First-principles data

- methylated amorphous SiO2 (a model of SiOCH), with 2.8 Si-CH3 and 1.4 OH per nm², (1,3-cyclohexadiene)(p-cymene)ruthenium adsorbed on a full inhibitor layer of (dimethylamino)trimethylsilane (bound by SiMe3(NMe2) + H* → SiC3H9* + C2H7N; 0.7 per nm²), 1.45 nm² cell: transition-state theory on rev-vdW-DF2//r2SCAN+rVV10 (remark: not checked against measurements; one patch of a glass that a learned potential made; the slab may have a lower form; with estimated vibrations) Arrhenius activation energy E_a,des for desorption of the intact molecule, T = 250 °C 0.62 eV, log10 of the rate constant for non-dissociative desorption in s⁻¹ at 150 °C 11.5, log10 of the rate constant for non-dissociative desorption in s⁻¹ at 250 °C 13.0